Computed values

| formula | space group | system | theory | remark | result | measured |
|---|---|---|---|---|---|---|
| interfacial diffusion of Si at the Ru(0001)/TiN(111) coincidence interface with N-terminated TiN | - | commensurate 16:13 interface supercell, rotated 13.9°, TiN strained 0.3%/0.3% | RPBE | the same calculation in r2SCAN missed its lab check; an idealized interface | vacancy-mediated migration barrier of substitutional Si on Ru sites along [2$\bar{1}$$\bar{1}$0], as an Si–vacancy pair 2.01 eV; vacancy-mediated migration barrier of substitutional Si on Ru sites along [01$\bar{1}$0], as an Si–vacancy pair 2.01 eV | - |
| the reaction Hf(N(CH3)2)2(NH3)(Cp)* → Hf(N(CH3)2)2(NH2)(Cp)* + H* on Hf/N-terminated HfN(100) | - | - | rev-vdW-DF2 | this method missed its lab check; the barrier may be too low, as DFT didn't follow the whole path | activation energy from the adsorbed reactant 0.89 eV | - |
| aqueous oxidation of the Si-P bond of SiH2(OH)-PH2 (a cluster model of phosphorus-doped silicon) by peracetic acid with HF | - | 1 mol dm⁻³ preassociated etchant, 3 further water molecules treated explicitly, oxidation in more than one elementary step | ωB97M-V/SMD//B3LYP-D4 | this method missed its lab check; a lower path may exist | gas-phase electronic contribution to the activation free energy at 25 °C 51.1 kJ mol⁻¹; solvation contribution to the Gibbs free energy of activation (implicit solvent, 25 °C) -14.0 kJ mol⁻¹; zero-point correction to the Gibbs free energy barrier at 25 °C 2.7 kJ mol⁻¹; ΔH$_{therm}$ contribution to ΔG‡(25 °C) -0.4 kJ mol⁻¹; −TΔS contribution to ΔG‡ at 25 °C 50.3 kJ mol⁻¹ | - |
| bare AlN(10$\bar{1}$0) surface | - | reaction N2H4 → NHNH2* + H* (dissociative adsorption), 0.93 nm² surface cell | r2SCAN+rVV10 | - | H-N bond length of the newly formed bond in the product 1.02 angstrom; N-Al bond length of the newly formed bond in the product 1.91 angstrom | - |
| Ti$_2$AlN | P6$_3$/mmc, No. 194 | Mₙ₊₁AXₙ (MAX) phase | DFT-PBEsol | - | unit-cell edge length a 2.964 angstrom; c 13.541 angstrom | a = 2.994 Å (hexagonal H phase) |
| InAlP2 | P-4m2 | C on P's site | DFT-r2SCAN | - | carbon Bader net charge at a total defect charge of -1 -2.17 e | - |
| interstitial N near the interface of amorphous HfO2 on amorphous InGaZn4O7 | - | 0.6 Å into the amorphous HfO2 from interface 2, bonded to 3 O at charge +5, bonded to 1 Hf + 1 In + 1 O + 1 Zn at charge -1 | HISS | one site in one model; includes a wider rearrangement of the stack; the defect moves or rebonds away from this site; not converged with the cell's size; its depth differs with its charge; the same calculation in HSE06 missed its lab check | thermodynamic transition level ε(+2/-1) relative to the valence band maximum of amorphous InGaZn$_4$O$_7$ 3.00 eV | - |
| bixbyite Sc$_2$O$_3$ | - | pair made of a H interstitial and a vacant Sc site, charge 0, C1 symmetry, local vibrational mode: the 2nd highest of 4, a bend or wag of H across its bond to O | HSE06 at r2SCAN's lattice | - | harmonic wavenumber 920 1/cm | - |
| β-Si$_3$N$_4$(0001) (NH$_2$: 6.0/nm², NH: 6.0/nm²) | - | reaction N-SiH(NMe2)2* + NH2 → N-SiH(NMe2)(NMeCH2)* + NH3 (hydrogen abstraction by a radical; following N-H* + SiH(NMe2)3 → N-SiH(NMe2)2* + HNMe2; the grafted Si is bonded to one NH of the surface), 1.50 nm² supercell | transition-state theory on RPBE//r2SCAN+rVV10 | not checked against measurements; a lower path may exist | base-10 logarithm of the forward reaction rate (s⁻¹ per vacant site) for the gaseous reactant at 1 Torr and 100 °C 4.0; base-10 logarithm of the forward reaction rate (s⁻¹ per vacant site) for the gaseous reactant at 1 Torr and 200 °C 3.9; base-10 logarithm of the forward reaction rate (s⁻¹ per vacant site) for the gaseous reactant at 1 Torr and 300 °C 3.8; base-10 logarithm of the forward reaction rate (s⁻¹ per vacant site) for the gaseous reactant at 1 Torr and 400 °C 3.8 | - |
| a-Ga-Zn-O (cation ratio Ga:Zn = 1:5) | - | Zn atom (bonded to 4 O; 3.91 Å from the defect) (the lower in shift of 2 such) at an O vacancy holding two H (charge +2; as one H on metal and a hydroxyl; the missing O was bonded to 4 Zn; nearest metals Zn at 1.9 Å, Zn at 2.0 Å, Zn at 2.4 Å, Zn at 2.7 Å and Zn at 3.5 Å) | DFT-r2SCAN | not checked against measurements; a learned potential made the glass; without the cell's charged background, about 0.2 eV higher per unit of positive charge; with the core hole its sign may differ | Zn 1s binding energy shift without final-state effects, relative to the Zn average in the defect-free film -0.11 eV; ΔE$_B$(Zn 1s, initial state) with respect to the same site in the defect-free cell 0.19 eV | - |
| an O vacancy near the interface of ZrO2/SiO2 on Si(001) | - | 3.7 Å into the amorphous ZrO2 from interface 3, the second interface of SiO2 with ZrO2, at a site bonded to 3 Zr | DFT-HSE06 | one site in one model | total spin magnetization in charge state +2 0.00 μB; R$_{min}$(Zr-Zr) across the vacancy (charge +2) 3.34 angstrom | - |
| bare In0.5Ga0.5As(110) | - | C atom (bonded to 3 H and C) of intact adsorbed EtSH, coverage 0.69 per nm² | HSE06 ΔSCF on r2SCAN+rVV10 geometries | its lab check passed, but had no case like this; the alloy is an ordered stand-in | BE(C 1s) relative to E$_{vac}$ of the surface prior to adsorption (single-line experimental calibration) 290.20 eV | - |
| the reaction SiH(CH3)3* → Si(CH3)3* + H* on Mo(110) precovered with 2.3 (Cp) per nm² | - | 1.75 nm² cell | r2SCAN+rVV10//rev-vdW-DF2 | the same calculation in rev-vdW-DF2 missed its lab check on clean surfaces' barriers; any barrier to entering the layer is left out | apparent activation barrier, referenced to the gas-phase reactant -0.74 eV | - |
| 2H-MoSe$_2$ (P63/mmc) with a substitutional Cl_Se density of 6.7×10²⁰ cm⁻³ (2.08% of the Se sublattice) | - | bulk van der Waals crystal, ordered neutral dopants, lattice fixed at undoped-host r2SCAN+rVV10 values, 3m site, without spin-orbit coupling | HSE06 on r2SCAN+rVV10 geometries | not checked against measurements; another form is close in energy, and other methods may prefer it; the sampled k-points may miss some valleys | Fermi level position above the CBM (pristine host, same electron density, compensating jellium) 0.145 eV | - |
| polar orthorhombic (Pca21) ZrO$_2$ with Zn on 6.25% of the cation sites and W on 6.25% of the cation sites | - | at zero stress, one Zr$_{28}$Zn$_2$W$_2$O$_{64}$ SQS realization, spatially uniform switching, roles of polar and spacer layers exchanged | HSE06 on r2SCAN+rVV10 geometries | not checked against measurements; the band's highest image may be no saddle; may be too low, as this method's own top may lie elsewhere; another path to the same state is lower | switching barrier E$_b$ 15.7 meV per formula unit | - |
| slab model of the orthorhombic Pca21 HfO$_2$ (111) surface (free-standing, 6 cation layers) | - | polarization along c, 1 OH⁻ added on the face P points toward and 1 H⁺ on the face it points away from, 2 Gd replacing Hf with 1 O vacancy per 45 Å² cell, dopants in the middle of the film | r2SCAN+rVV10 | not checked against measurements; the doped film is only metastable; sensitive to the arrangement of H; its sign can depend on which middle layer the dopants took | ΔE$_{vac}$(doped) − ΔE$_{vac}$(undoped) with ΔE$_{vac}$ taken as positive minus negative polar face 0.04 eV | - |